W_Zn with added H near the a-Al2O3/a-InGaZn4O7 interface, at a depth of 0.0 Å in amorphous Al2O3 from interface 1
functional: HISS
remark: one site in one model; the glass itself may hold the carrier; the passivant doesn't stay bonded at the defect; includes a wider rearrangement of the stack; its depth differs with its charge; the same calculation in HSE06 missed its lab check
Et − Ev (+3/+2), a-InGaZn4O7: 3.38 eV